Computed values

crystal; system; method; remark; ΔEa,app (covered − clean), with gas-phase reference states [eV]
the reaction Rh(acac)(cod)* → Rh(cod)* + acac* on Rh(111) precovered with 11.4 Al per nm²; 1.57 nm² cell, acac: acetylacetonate, cod: 1,5-cyclooctadiene; RPBE//rev-vdW-DF2; "the layer has a lower arrangement that the search missed; the search may have missed a lower arrangement of the layer; it binds differently on the clean surface; the clean surface's value is doubtful; the top lies below the separated reactants or products"; -2.42
the reaction Ru(C2H5)Cp(CO)2* → Ru(cyclo[CCHCHCHCH])(C2H5)(CO)2* + H* on Ru(10-15) precovered with 11.8 H per nm²; 1.69 nm² cell; r2SCAN+rVV10//rev-vdW-DF2; "the same calculation in rev-vdW-DF2 missed its lab check on clean surfaces' barriers; only an estimate, as no saddle converged; it binds differently on the clean surface"; 1.66